The reaction B-N + HCl → B-Cl + H-N of one molecule with one B-N bond in a-BN (sp²) (after reaction at a single typical 1.44 Å bond, target B originally 3-fold coordinated by N, leaving N 3-fold by B at 110° and 119° to the bond) was studied in r2SCAN+rVV10 (remark: the glass is a bond-switching model), where its Bader charge on the attacked B atom equals 2.16 e, its AIM charge on the departing nitrogen atom equals -1.92 e, its Bader charge on the Cl atom of the molecule equals -0.73 e and its AIM charge on the hydrogen atom being transferred equals 0.42 e.
Within r2SCAN+rVV10, the reaction B-C + HBr → B-Br + H-C of one molecule with one B-C bond in a-SiBCN (8 at.% H, Si₂₈B₂₄N₅₄C₈H₁₀ supercell) (at one 1.65 Å bond picked as typical, with the attacked B bonded to 2 N and 1 C, and the leaving C to 3 B and 1 Si at angles of 103°, 113° and 117° to the bond, before the molecule comes) (remark: the glass is a bond-switching model) is found to have a Bader charge on the attacked B atom of 2.12 e and an AIM charge on the departing carbon atom of -2.61 e.